DFT results

amorphous phase of In-Ga-Zn-O with 2:3:1 cation stoichiometry, O atom (bonded to 3 Ga; 3.32 Å from the defect) at an O vacancy holding one H (charge -1; as H on metal; the missing O was bonded to 1 In, 2 Ga and 1 Zn; nearest metals Zn at 1.6 Å, Ga at 2.0 Å, Ga at 2.1 Å, In at 2.5 Å and Ga at 2.9 Å) by LAK on r²SCAN geometries (remark: such values missed their lab check; a learned potential made the glass; it may ionize in a larger cell; metals trap two of the electrons, and in HSE06 such forms are almost never as stable as charge +1) -> NQCC C_Q for ¹⁷O 4.93 MHz
amorphous phase of In-Ga-Zn-O with 2:1:3 cation stoichiometry, O atom (bonded to 2 In and 2 Zn; 3.05 Å from the defect) at an O vacancy holding two H (charge 0; as two H on metals; the missing O was bonded to 1 Ga and 3 Zn; nearest metals Zn at 1.9 Å, Zn at 2.0 Å, Zn at 2.5 Å, Ga at 3.2 Å and Zn at 3.3 Å) by LAK on r²SCAN geometries (remark: such values missed their lab check; a learned potential made the glass) -> NQCC C_Q for ¹⁷O 2.67 MHz
a-InZnO (In:Zn = 1:3), O atom (bonded to 1 In and 3 Zn; 3.16 Å from the defect) at an O vacancy (charge 0; the missing O was bonded to 1 In and 3 Zn; nearest metals Zn at 1.6 Å, Zn at 1.8 Å, Zn at 1.8 Å, In at 2.6 Å and Zn at 3.1 Å) by HSE06 on r²SCAN geometries (remark: such values missed their lab check; a learned potential made the glass) -> NQCC C_Q for ¹⁷O 4.24 MHz
amorphous phase of In-Ga-Zn-O with 3:1:1 cation stoichiometry, O atom (bonded to 1 In and 2 Ga; 3.69 Å from the defect) at interstitial H (charge +1; as a hydroxyl; nearest metals In at 2.4 Å, Zn at 2.6 Å, In at 2.6 Å, In at 2.9 Å and Ga at 3.0 Å) by r2SCAN (remark: such values missed their lab check; a learned potential made the glass; the sign means little, as η is near 1) -> NQCC C_Q for ¹⁷O 4.81 MHz, electric field gradient asymmetry parameter 0.95
amorphous phase of In-Ga-Zn-O with 1:2:1 cation stoichiometry, O atom (bonded to 1 In, 1 Ga and 2 Zn; 3.02 Å from the defect) at interstitial H (charge +1; as a hydroxyl; nearest metals In at 2.6 Å, Zn at 2.7 Å, In at 2.8 Å, Zn at 2.9 Å and In at 3.0 Å) by r2SCAN (remark: such values missed their lab check; a learned potential made the glass) -> NQCC C_Q for ¹⁷O 3.47 MHz, electric field gradient asymmetry parameter 0.27
a-GaZnO (Ga:Zn = 1:5), O atom (bonded to 4 Zn; 3.97 Å from the defect) at interstitial H (charge -1; as a hydroxyl; nearest metals Zn at 2.3 Å, Zn at 2.5 Å, Zn at 2.8 Å, Zn at 3.0 Å and Zn at 3.4 Å) by HSE06 on r²SCAN geometries (remark: such values missed their lab check; a learned potential made the glass; metals trap two of the electrons, and in HSE06 such forms are almost never as stable as charge +1; includes a lasting rearrangement of the glass) -> NQCC C_Q for ¹⁷O 1.78 MHz
amorphous In-Ga-Zn oxide (In:Ga:Zn = 1:3:6), O atom (bonded to 1 In, 1 Ga and 2 Zn; 3.88 Å from the defect) at an O vacancy (charge +2; the missing O was bonded to 2 Ga and 1 Zn; nearest metals Ga at 1.8 Å, Zn at 1.9 Å, Ga at 2.7 Å, In at 3.1 Å and Zn at 3.1 Å) by r2SCAN (remark: such values missed their lab check; a learned potential made the glass) -> NQCC C_Q for ¹⁷O 1.41 MHz, electric field gradient asymmetry parameter 0.57
a-InZnO (In:Zn = 2:1), O atom (bonded to 2 In and 2 Zn; to 3 In without the defect; 3.12 Å from the defect) at an O vacancy (charge +2; the missing O was bonded to 2 In and 1 Zn; nearest metals In at 2.4 Å, Zn at 2.6 Å, In at 2.8 Å, In at 3.0 Å and In at 3.1 Å) by r2SCAN (remark: such values missed their lab check; a learned potential made the glass) -> NQCC C_Q for ¹⁷O 2.40 MHz, electric field gradient asymmetry parameter 0.43
a-InGaO (In:Ga = 1:2), O atom (bonded to 1 In and 3 Ga; 2.82 Å from the defect) at an O vacancy holding two H (charge +2; as one H on metal and a hydroxyl; the missing O was bonded to 2 In and 1 Ga; nearest metals Ga at 1.9 Å, In at 2.7 Å, Ga at 3.0 Å, Ga at 3.2 Å and In at 3.4 Å) by HSE06 on r²SCAN geometries (remark: such values missed their lab check; a learned potential made the glass) -> NQCC C_Q for ¹⁷O -2.21 MHz
amorphous phase of In-Ga-Zn-O with 3:2:1 cation stoichiometry, O atom (bonded to 1 In, 1 Ga and 2 Zn; 3.29 Å from the defect) at an O vacancy holding one H (charge +1; as H on metal; the missing O was bonded to 2 In, 1 Ga and 1 Zn; nearest metals Ga at 1.9 Å, Zn at 2.1 Å, In at 2.3 Å, In at 2.7 Å and In at 3.2 Å) by r2SCAN (remark: such values missed their lab check; a learned potential made the glass) -> NQCC C_Q for ¹⁷O 2.06 MHz, electric field gradient asymmetry parameter 0.39
a-InGaO (In:Ga = 2:1), O atom (bonded to 3 In at 2.11 to 2.15 Å), quenched, defect-free, sample ID 7 by HSE06 on r²SCAN geometries (remark: such values missed their lab check; a learned potential made the glass) -> NQCC C_Q for ¹⁷O 5.30 MHz
amorphous In-Ga-Zn oxide (In:Ga:Zn = 1:1:2), O atom (bonded to 1 In and 2 Zn; 2.63 Å from the defect) at an O vacancy (charge +2; the missing O was bonded to 1 Ga and 3 Zn; nearest metals Zn at 2.1 Å, Zn at 2.3 Å, Ga at 2.9 Å, Zn at 2.9 Å and Zn at 3.4 Å) by LAK on r²SCAN geometries (remark: such values missed their lab check; a learned potential made the glass) -> NQCC C_Q for ¹⁷O 3.26 MHz
amorphous Ga-Zn oxide (Ga:Zn = 5:1), O atom (bonded to 1 Ga and 2 Zn; to 2 Ga and 2 Zn without the defect; 2.20 Å from the defect) at an O vacancy holding two H (charge 0; as two H on metals; the missing O was bonded to 2 Ga and 1 Zn; nearest metals Ga at 1.7 Å, Ga at 1.9 Å, Zn at 2.0 Å, Ga at 3.0 Å and Ga at 3.2 Å) by HSE06 on r²SCAN geometries (remark: such values missed their lab check; a learned potential made the glass) -> NQCC C_Q for ¹⁷O 4.52 MHz
a-InGaZnO4 (cooling rate 270 K/ps), O atom (bonded to 2 Ga and 1 Zn; 3.34 Å from the defect) at an O vacancy with one H 2.3 Å away (charge -1; as H on metal; the missing O was bonded to 2 In and 2 Zn; the metals nearest to the vacant site are Zn at 1.6 Å, In at 1.8 Å, Zn at 1.9 Å, In at 2.3 Å and Ga at 3.4 Å) by HSE06 on r²SCAN geometries (remark: such values missed their lab check; a learned potential made the glass; it may ionize in a larger cell; metals trap two of the electrons, and in HSE06 such forms are almost never as stable as charge +1) -> NQCC C_Q for ¹⁷O 5.71 MHz
amorphous In-Zn oxide (In:Zn = 1:2), O atom (bonded to 1 In and 3 Zn; 3.21 Å from the defect) at interstitial H (charge -1; as a hydroxyl; nearest metals Zn at 2.7 Å, In at 2.7 Å, Zn at 2.8 Å, Zn at 3.1 Å and Zn at 3.1 Å) by r2SCAN (remark: such values missed their lab check; a learned potential made the glass; it may ionize in a larger cell; metals trap two of the electrons, and in HSE06 such forms are almost never as stable as charge +1; includes a lasting rearrangement of the glass) -> NQCC C_Q for ¹⁷O -1.71 MHz, electric field gradient asymmetry parameter 0.80
amorphous Ga-Zn oxide (Ga:Zn = 1:1), O atom (bonded to 1 Ga and 2 Zn; 2.82 Å from the defect) at an O vacancy holding two H (charge 0; as two H on metals; the missing O was bonded to 2 Ga and 1 Zn; nearest metals Ga at 1.7 Å, Ga at 2.9 Å, Ga at 3.1 Å, Zn at 3.6 Å and Ga at 3.7 Å) by HSE06 on r²SCAN geometries (remark: such values missed their lab check; a learned potential made the glass; includes a lasting rearrangement of the glass) -> NQCC C_Q for ¹⁷O 5.44 MHz
amorphous phase of In-Ga-Zn-O with 1:4:1 cation stoichiometry, O atom (bonded to 1 In, 2 Ga and 1 Zn at 1.88 to 2.29 Å), quenched, defect-free, sample ID 5 by r2SCAN (remark: such values missed their lab check; a learned potential made the glass) -> NQCC C_Q for ¹⁷O -4.14 MHz, electric field gradient asymmetry parameter 0.25
amorphous Ga-Zn oxide (Ga:Zn = 1:2), O atom (bonded to 2 Ga and 2 Zn at 1.89 to 2.06 Å), defect-free, quenched sample 3 by r2SCAN (remark: such values missed their lab check; a learned potential made the glass) -> NQCC C_Q for ¹⁷O -1.49 MHz, electric field gradient asymmetry parameter 0.48
a-InGaO (In:Ga = 3:1), O atom (bonded to 4 In at 2.18 to 2.35 Å), quenched, defect-free, sample ID 6 by HSE06 on r²SCAN geometries (remark: such values missed their lab check; a learned potential made the glass; the sign means little, as η is near 1) -> NQCC C_Q for ¹⁷O 2.43 MHz
a-InZnO (In:Zn = 1:1), O atom (bonded to 3 In and 1 Zn; 3.37 Å from the defect) at an O vacancy holding one H (charge +1; as H on metal; the missing O was bonded to 2 In and 2 Zn; nearest metals Zn at 1.9 Å, In at 2.1 Å, Zn at 2.6 Å, In at 3.0 Å and In at 3.6 Å) by HSE06 on r²SCAN geometries (remark: such values missed their lab check; a learned potential made the glass) -> NQCC C_Q for ¹⁷O -2.41 MHz
amorphous Ga2O3, O atom (bonded to 3 Ga; 3.71 Å from the defect) at interstitial H (charge -1; as a hydroxyl; nearest metals Ga at 2.4 Å, Ga at 2.4 Å, Ga at 2.6 Å, Ga at 2.6 Å and Ga at 2.6 Å) by HSE06 on r²SCAN geometries (remark: such values missed their lab check; a learned potential made the glass; metals trap two of the electrons; includes a lasting rearrangement of the glass) -> NQCC C_Q for ¹⁷O 5.61 MHz
amorphous Ga-Zn oxide (Ga:Zn = 2:1), O atom (bonded to 2 Ga and 1 Zn at 1.82 to 2.01 Å) (the lower in coupling of 2 such), defect-free, quenched sample 7 by r2SCAN (remark: such values missed their lab check; a learned potential made the glass) -> NQCC C_Q for ¹⁷O -3.69 MHz, electric field gradient asymmetry parameter 0.84
amorphous phase of In-Ga-Zn-O with 4:2:3 cation stoichiometry, O atom (bonded to 3 In; 3.57 Å from the defect) at an O vacancy with one H 3.5 Å away (charge -1; as H on metal; the missing O was bonded to 3 In and 1 Zn; the metals nearest to the vacant site are In at 1.9 Å, In at 2.2 Å, In at 2.2 Å, In at 2.4 Å and Zn at 2.9 Å) by LAK on r²SCAN geometries (remark: such values missed their lab check; a learned potential made the glass; it may ionize in a larger cell; metals trap two of the electrons, and in HSE06 such forms are almost never as stable as charge +1) -> NQCC C_Q for ¹⁷O 3.02 MHz
a-InGaO (In:Ga = 1:5), O atom (neighbours Ga at 1.88 Å (which has 3 O), Ga at 1.92 Å (5 O), Ga at 1.93 Å (5 O); 2.91 Å from the defect) at an O vacancy with one H 2.8 Å away (charge -1; as H on metal; the missing O was bonded to 3 Ga; the metals nearest to the vacant site are Ga at 1.5 Å, Ga at 1.7 Å, Ga at 2.2 Å, Ga at 3.2 Å and Ga at 3.3 Å) by r2SCAN (remark: such values missed their lab check; a learned potential made the glass; metals trap two of the electrons, and in HSE06 such forms are almost never as stable as charge +1) -> NQCC C_Q for ¹⁷O 5.24 MHz, electric field gradient asymmetry parameter 0.10